Calculated properties

We ran r²SCAN with half a core hole on an O atom (neighbours Ga at 1.85 Å (which has 4 O), Zn at 1.92 Å (5 O), In at 2.17 Å (6 O)) in In-Ga-Zn oxide (amorphous, 4:1:1 metal atomic ratio) (defect-free, melt-quenched sample 6, broadened by 1 eV, energy scale aligned to the experimental peak of ZnO) (remark: such values missed their lab check; a learned potential made the glass) and found that its onset of the O K-edge absorption (where the cross-section reaches 0.25 Mb) is 532.23 eV, its centroid of the O K-edge absorption (over 528 to 548 eV) is 538.79 eV, its peak energy of the O K-edge absorption (1st of 3 peaks) is 534.8 eV, its peak energy of the O K-edge absorption (2nd of 3 peaks) is 538.8 eV and its peak energy of the O K-edge absorption (3rd of 3 peaks) is 544.6 eV.
When Al on C's site next to Mg on C's site in C [Fd-3m] (charge +1, spin 1, about C3v symmetry, nucleus: C with 3 C at 1.49 to 1.51 Å and 1 Mg at 1.99 Å, with the most spin, mean of 3 alike) is calculated with HSE06 hybrid DFT, the principal ¹³C hyperfine value (smallest in size) is 27.9 MHz, the principal ¹³C hyperfine value (middle in size) is 28.3 MHz, the principal ¹³C hyperfine value (largest in size) is 105 MHz and the core-polarization part of the isotropic ¹³C hyperfine coupling is -29.5 MHz.
When outward migration of atomic sulfur at the silicon-terminated (011) surface of IrSi (axes b < a < c, 1.3 S atoms/nm², from its most stable site up to 2.15 Å deep to that on the surface) is calculated with RPBE + harmonic transition-state theory on rescaled rev-vdW-DF2 geometries and vibrations (remark: not checked against measurements; metastable, as a structure with a displaced host atom lies over 1 eV lower; a whole plane shifted sideways, so it may depend on the slab's size; a lower route may have been missed; the saddle leads to a state with a displaced host atom), the log10 of the rate constant in s⁻¹ (200 °C) is 8.2, the log10 of the rate constant in s⁻¹ (300 °C) is 9.1 and the log10 of the rate constant in s⁻¹ (400 °C) is 9.7.
We ran r²SCAN-D4/SMD//B3LYP-D4 on the cleavage of the Ge–Ge bond in Ge(GeH3)(OH)2-GeH3 (Ge cluster model) by HF in aqueous solution (4 additional explicit water molecules, 1 M etchant, associative mechanism) (remark: this method missed its lab check; the change with temperature is unreliable; ωB97M-V's barriers for Ge and SiGe are far above those from measured etch rates) and found that its log10 of the Eyring rate per bond in s⁻¹ (80 °C, 1 mol/L of etchant) is -6.9.
We ran PBEsol ΔSCF on r²SCAN geometries on Si on Ga's site next to Zn on Ga's site in zinc-blende GaP [F-43m] (charge 0, atom: P with 1 Si at 2.26 Å, 2 Ga at 2.38 Å and 1 Zn at 2.39 Å, 2.3 Å from the defect) (remark: such values missed their lab check, which had only other elements; one k-point can split like atoms by about 0.3 eV) and found that its core-level P 2p binding-energy shift (relative to the perfect crystal) is 0.11 eV.
When OOH adsorbed on Ru(0001) precovered with 3.1 Me-amd per nm² (1.59 nm² cell, Me-amd: N,N'-dimethylacetamidinate) is calculated with optB88-vdW//rev-vdW-DF2 (remark: the same calculation in rev-vdW-DF2 missed its lab check on clean surfaces; an adsorbed state may be short-lived), the formation energy (against H2O(g) and H2(g)) is 2.76 eV.
We ran r2SCAN meta-GGA on an O atom (bonded to 1 In and 3 Ga; to 3 Ga without the defect; 2.57 Å from the defect) at interstitial H (charge -1; as H on metal; nearest metals Ga at 1.7 Å, Ga at 1.8 Å, Ga at 2.7 Å, Ga at 3.2 Å and Ga at 3.2 Å) in amorphous ternary oxide containing indium and gallium in a mole ratio of 1 to 5 (remark: not checked against measurements; a learned potential made the glass; usually not the lowest form at this charge; without the cell's charged background, about 0.2 eV higher per unit of positive charge; with the core hole its sign may differ) and found that its initial-state O 1s binding-energy shift (relative to its element's mean in the defect-free film) is 0.68 eV and its initial-state O 1s binding-energy shift (relative to the same atom without the defect) is 0.10 eV.
We ran HSE06 hybrid DFT on a defect pair of a substitutional Si impurity at the Al site and a substitutional C impurity at the O site in corundum (Al2O3) (charge-state-specific ground-state geometry) (remark: the supercell may bias an open shell's anisotropy; not checked against measurements) and found that its change in formation energy at a hydrostatic volume change of -1.5% (charge +1, Fermi level at the valence band top) is 60 meV, its change in formation energy at a hydrostatic volume change of +1.5% (charge +1, Fermi level at the valence band top) is -59 meV, its change in formation energy at -2% biaxial strain in the (001) plane (charge +1, Fermi level at the valence band top) is 128 meV, its change in formation energy at +2% biaxial strain in the (001) plane (charge +1, Fermi level at the valence band top) is 59 meV, its change in formation energy at -1% strain under uniaxial stress along [100] in the most favourable orientation (charge +1, Fermi level at the valence band top) is 5 meV and its change in formation energy at +1% strain under uniaxial stress along [100] in the most favourable orientation (charge +1, Fermi level at the valence band top) is -10 meV.
When the reaction Ge-Se + HF → Ge-F + H-Se of one molecule with one Ge-Se bond in GeSe glass (search over bonds of this kind, lowest result) is calculated with r²SCAN+rVV10 (remark: this method missed its lab check on reaction energies; a learned potential made the glass), the reaction energy (from the free gas and the empty glass, negative if favourable) is -0.28 eV.
We ran DFT (PBEsol) on F2 Sr1 [Fm-3m] (C1 (fluorite) structure, fully relaxed tensile deformation in the [111] direction) (remark: not checked against measurements) and found that its engineering tensile strain at the peak stress is 15 %.
We ran r2SCAN meta-GGA on a defect pair of the H interstitial and a substitutional N impurity at the As site in ZB GaAs (μ_tot(q = 0) = 1 μB, μ_tot(q = -1) = 0 μB, q = 0 in a metastable atomic configuration) (remark: one vibration describes it poorly; the carrier changes its orbital on the way; such barriers missed their lab check, and real ones can be far lower) and found that its classical capture barrier from the configuration-coordinate curves (electron capture at charge 0) is 0.27 eV.
We ran LAK on r²SCAN geometries on an In atom (bonded to 6 O; 3.42 Å from the defect) at an O vacancy holding two H (charge 0; as two H on metals; the missing O was bonded to 1 In and 2 Ga; nearest metals Ga at 2.0 Å, Ga at 2.2 Å, In at 2.7 Å, In at 3.4 Å and In at 3.6 Å) in In-Ga-Zn oxide (amorphous, 3:1:1 metal atomic ratio) (remark: such values missed their lab check, which had only other elements; a learned potential made the glass) and found that its quadrupole coupling C_Q of ¹¹⁵In is -275 MHz.
We ran r2SCAN meta-GGA on Mg on Hf's site next to N on O's site in HfO2 [Pca21] (charge +3, at a 3-fold site of O, C1 symmetry, local vibrational mode: the 2nd highest of 3, an asymmetric O-N-O stretch) (remark: its lab check passed, but had no case like this) and found that its isotope shift of the harmonic wavenumber (¹⁵N in place of ¹⁴N at the defect's N) is -26.0 cm-1.
We ran r²SCAN with HSE06 band edges on a substitutional Ti impurity at the Al site in ordered In0.5Al0.5P [P-4m2] (remark: less sure for a partly filled d or f shell; this method missed its lab check) and found that its transition level above valence band (+1/0) is 0.99 eV, its transition level below conduction band (+1/0) is 1.27 eV, its transition level above valence band (0/-1) is 1.74 eV and its transition level below conduction band (0/-1) is 0.52 eV.
We ran HSE06 ΔSCF on r²SCAN+rVV10 geometries on a Si atom (bonded to 3 Cl and Si, and to N of the surface) of intact adsorbed Si2Cl6 on clean GaN(10-10) surface (1.01 nm⁻² coverage) (remark: its lab check passed, but had no case like this; partly dissociated, with a bond stretched by over 18%; at best metastable, as a reacted form is lower) and found that its core-level Si 2p3/2 binding energy (from the vacuum level of the adsorbate-free surface, calibrated to one measured line) is 107.86 eV.
We ran PBE0-D3(BJ)//ωB97X-D3(BJ) on gaseous Ti(SiMe3)(OMe)3 (name: trimethoxo(trimethylsilyl)titanium) (remark: not checked against measurements) and found that its vertical ionization energy is 7.38 eV, its adiabatic ionization energy (the cation is rearranged) is 5.42 eV, its adiabatic electron affinity is 0.60 eV and its anion vertical detachment energy is 1.43 eV.
When Re diffusion via vacancies in Al3 Ru2 [I4/mmm] (at a Ru lattice site with a paired Ru vacancy, rich limits bounded by the pure elements or by spontaneously forming vacancies, no competing compounds included) is calculated with r2SCAN meta-GGA (remark: this method missed its lab check; diffusion in real samples may be far faster), the activation energy of diffusion with equilibrium vacancies (Ru-rich) is 5.48 eV and the activation energy of diffusion with equilibrium vacancies (Al-rich) is 3.56 eV.
We ran HSE06 ΔSCF on r²SCAN+rVV10 geometries on an O atom (in O3Ru; bonded to Ru, and to Si of the surface) of reacted RuO4 (split into O2Ru (on Ge and Si), O (on Si) and O (on Ge and Si)) on Si0.5Ge0.5(100), with OH on each dimer's Si and H on its Ge, on alternate sides of the row (coverage 0.82 per nm²) (remark: not checked against measurements; one random arrangement of the alloy; other products may be lower; less sure, as electrons probably drifted into a level that the hole pulls down) and found that its core-level O 1s binding-energy shift (relative to O bonded to Ru in gaseous RuO4) is -4.52 eV.
We ran PBEsol on r²SCAN+rVV10 geometries on a shorted metal-ferroelectric-metal structure of Pca2_1 ZrO2(001) with Ti-terminated TiN(111) as top and bottom electrodes (8 cation planes thick, rock-salt TiN strained to fit the film, abrupt single-domain model, polarization counted from cubic fluorite, with 1/2 O removed and 1/2 N added for each outermost cation at its top interface, polarized away from the top interface) (remark: the same calculation in HSE06 missed its lab check; a band edge is near the Fermi level in r2SCAN+rVV10, so carriers may spill into the film; electrons in the film probably pin an interface's barrier) and found that its electron barrier (interface that the polarization points away from) is 0.82 eV, its electron barrier (interface that the polarization points toward) is 0.23 eV, its hole barrier (interface that the polarization points away from) is 3.04 eV and its hole barrier (interface that the polarization points toward) is 3.63 eV.
We ran RPBE-D3//r²SCAN+rVV10 on CF2 adsorbate on bixbyite Y2O3(111) bearing 9.3 F per nm² from fluorination (coverage 0.52 per nm², reacted: split into CF (on O and Y) and F (on Y), 1 C-F bond opened) (remark: not checked against measurements; one of several forms of this termination; other products may be lower) and found that its reactive adsorption energy from the gas (negative if exothermic) is -1.80 eV.
We ran DFT (PBEsol) on Hf0.5Zr0.5O2:Ba,W (3.12 and 3.12 cat%, respectively) in the monoclinic P21/c phase (0 GPa, Hf15Zr15BaWO64 quasirandom supercell, single configuration) (remark: not checked against measurements) and found that its energy relative to the polar Pca21 phase is -42.8 meV per formula unit.
We ran HSE06 on r²SCAN+rVV10 geometries on an antiparallel bilayer of CdI2-type ZnBr2 on GaSe in AbbA CbA stacking (stacking written from the bottom layer up, anion sites capitalized, lattice mismatch fully accommodated by strain) (remark: not checked against measurements) and found that its valence band maximum relative to the vacuum above (at 0.21 of the way from Γ to K) is -6.219 eV, its share of the valence band maximum on layer 1 from the bottom is 96 %, its share of the valence band maximum on layer 2 from the bottom is 4 %, its conduction band minimum relative to the vacuum above (at M) is -3.310 eV, its share of the conduction band minimum on layer 1 from the bottom is 68 % and its share of the conduction band minimum on layer 2 from the bottom is 32 %.
We ran LAK on r²SCAN geometries on an O atom (bonded to 2 In and 1 Ga; 3.49 Å from the defect) at an O vacancy (charge 0; the missing O was bonded to 4 In; nearest metals In at 1.8 Å, In at 2.1 Å, In at 2.3 Å, In at 2.7 Å and Ga at 3.7 Å) in amorphous ternary oxide containing indium and gallium in a mole ratio of 2 to 1 (remark: such values missed their lab check; a learned potential made the glass) and found that its quadrupole coupling C_Q of ¹⁷O is 3.11 MHz.
When Zr interstitial at the vacancy-type Frank partial in Si [Fd-3m] (Burgers vector 1/3⟨111⟩, line along ⟨110⟩, fault plane (111), core structure: 5/7 ring, with every atom fourfold, one defect per 15.4 Å of line) is calculated with HSE06 on r²SCAN geometries (remark: the same calculation in r2SCAN missed its lab check), the binding energy to the dislocation (positive if they attract, Fermi level 0.17 eV above the valence band) is 1.55 eV and the binding energy to the dislocation (positive if they attract, Fermi level 0.92 eV above the valence band) is 2.12 eV.